| compound | case | functional | remark | nearest-neighbor distance from the molecule's H to surface Mo [Å] | maximum H–H bond extension Δr/r_0 in the molecule on adsorption [%] | net charge of the adsorbed molecule by Bader charge analysis [e] |
|---|---|---|---|---|---|---|
| clean Mo(110) | H2 adsorbed on a full inhibitor layer of benzaldehyde (bound by benzaldehyde → C7H5O* + ½ H2; 2.0 per nm²), A = 1.54 nm² per cell | r2SCAN+rVV10 | - | 1.86 | 20 | -0.18 |
| amorphous Si3N4 with 4.3 NH2 and 4.3 NH per nm², carrying the product of N-H* + Mo(NMe2)4 → N-Mo(NMe2)3* + HNMe2 | H2 adsorbed, A = 1.16 nm² per cell | r2SCAN+rVV10 | one patch of a glass that a learned potential made; the reference surface relaxed to a lower form; the slab has a lower form | 1.83 | 16 | -0.13 |